PBE predicts that wurtzite SiGe (space group P63mc) (-2.4% biaxial strain in the (0001) plane, other dimensions held) has a lowest Γ-point phonon frequency excluding acoustic modes (imaginary reported as negative) of 68.04 cm-1.
PBE predicts that HfZrGe2O8 (space group I-4) (+1% biaxial strain in the (001) plane) (remark: doubtful) has a hole effective mass (harmonic mean over directions) of 4.275 m_e.
MACE-MPA-0 (machine-learned potential) gives LuF3 (lutetium fluoride) (space group P-3c1) (+3.6% [0001] uniaxial strain, lateral dimensions fixed) a strain energy of 9.437 meV atom⁻¹ and a uniaxial stress σ (positive in tension) of 6.953 GPa.
GW (G0W0@PBE) gives SnPtS4 (tin platinum sulfide) (space group P2/m) (ε_biax = -0.5% in the (100) plane) a calculated minimum direct energy gap of 1.796 eV.
PET-MAD-S 1.6 (machine-learned potential) predicts that W2V2Ge3Si5 (space group Pm) has a bulk modulus K of 178 GPa.
PBEsol gives HfTi3O8 (hafnium titanium oxide) (space group C2/m) (ε_biax = +2% in the (100) plane) a calculated band-gap energy of 1.90 eV.
PBE predicts that Sr2HfPbO6 (strontium hafnium lead oxide) (space group P4/mmm) has a cell volume per atom of 15.0 Å^3/atom.
PBEsol predicts that a sheet of TiZrPTe2 (+1.2% uniaxial strain in its plane, at right angles to a shortest lattice vector) has an average distance from each atom to its closest neighbor of 2.637 Å, a geometric thickness (center to center of the outermost atoms) of 6.432 Å, a shortest Ti–X distance (X in the first shell) of 2.476 Å, a maximum distance from Ti to its first-shell neighbors of 2.786 Å and a resulting in-plane strain in the transverse direction of -0.326 %.
WC gives TlCl (space group Pm-3m) a calculated band-gap energy of 1.73 eV. Experimentally, TlCl (Pm-3m) has a band gap of 3.25 eV (CsCl structure, 4.2 K, indirect, X6+ to R6-).
mBJ predicts that NaOH (sodium hydroxide) (space group R3m) (sheared by +0.75% between the [0001] and [11-20] axes) (remark: doubtful) has a hole effective mass (harmonic mean over directions) of 2.658 m_e.
PBEsol gives MgZnO2 (magnesium zinc oxide) (space group P3m1) (-0.75% [0001] uniaxial strain) a calculated band-gap energy of 1.51 eV. In experiments on Mg0.5Zn0.5O (alloy), the band gap is 4.5 eV (film).
PBE gives HfGe2SiO8 (space group Pmm2) an electron effective mass m* of 0.35 m_e.
r2SCAN predicts that RuNbO4 (ruthenium niobium oxide) (space group Cmmm) (sheared by +1.5% between the [001] and [010] axes) has a total magnetic moment per atom of 0.21 μ_B/atom.
GW (G0W0@PBE) predicts that ScGaN2 (space group R-3m) has a calculated band-gap energy of 2.59 eV.
PBE predicts that ZrNb3Si2C6 (space group P3m1) has an average DOS within approximately ±0.4 eV of the Fermi level of 0.292 states/eV per atom.
r2SCAN predicts that L10 TaIr has an average DOS within approximately ±0.2 eV of the Fermi level of 0.696 states/eV per atom and an average band velocity magnitude at EF of 6.631 10⁵ m/s.
HSE06@PBE predicts that RbTlSnF6 (rubidium thallium tin fluoride) (space group P3m1) (cell parameters taken from CsTlSnF6) has a calculated minimum direct energy gap of 6.312 eV.
PBEsol gives the Fe-Co-Ni compound Fe2Co3Ni3 (space group Fmmm) (-4.5% [010] uniaxial strain) a cell volume per atom of 10.5 Å^3/atom.
r2SCAN gives CsLiCoF4 (cesium lithium cobalt fluoride) (space group P4/mmm) (pressure: 1.5 GPa) a total magnetic moment per atom of 0.00 μ_B/atom.
PBE gives In3Ga5Sb8 (indium gallium antimonide) (space group Pm) (+0.5% [001] uniaxial strain) a cell volume per atom of 32.5 Å^3/atom.
PBE predicts that the Mg-Zn compound Mg2Zn (space group P-62m) has a cell volume per atom of 19.6 Å^3/atom.
PBE+D3(BJ) predicts that ZrPt3Se5Te3 (space group P3m1) (+2% biaxial strain in the (0001) plane, other dimensions held) has an average distance from each atom to its closest neighbor of 2.650 Å, a shortest Se–X distance (X in the first shell) of 2.568 Å and a maximum distance from Se to its first-shell neighbors of 2.743 Å.
r2SCAN gives ScGaAl2Se6 (scandium gallium aluminum selenide) (space group R3) a cell volume per atom of 21.8 Å^3/atom.
PET-OMat-S (machine-learned potential) predicts that SnTiC2 (tin titanium carbide) (space group R-3m) (ε_biax = -3.6% in the (0001) plane) has a strain energy of 37.18 meV atom⁻¹ and a mean biaxial stress (tension positive) of -14.49 GPa.
MACE-MPA-0 (machine-learned potential) gives VTaSi2 (vanadium tantalum silicide) (space group R-3m) (remark: without LO-TO splitting) a highest phonon wavenumber at q = 0 (without LO–TO splitting) of 342 cm-1.
rSCAN gives TiGeSiO6 (space group P2) (remark: doubtful) an electron effective mass m* of 3.21 m_e.
PBEsol predicts that BaSrMnSnO6 (space group P3m1) (remark: doubtful: it includes the strain energy of another functional's geometry) has a ΔHf of -2.19 eV atom⁻¹.
r2SCAN predicts that In4Ga2NSb5 (space group P3m1) has a ΔHf of -0.04 eV atom⁻¹.
WC predicts that ScTaO4 (scandium tantalate) (space group P-4m2) has a calculated minimum direct energy gap of 2.916 eV.
r²SCAN+rVV10 gives Ag2BrI (space group R3m) a calculated band-gap energy of 1.36 eV.
MACE-MPA-0 (machine-learned potential) predicts that CsCl-type IrAl (pressure: 6 GPa) has a cell volume per atom of 13.3 Å^3/atom.
WC gives HfPd2 (space group I4/mmm) a lowest Γ-point phonon frequency excluding acoustic modes (imaginary reported as negative) of 136.4 cm-1.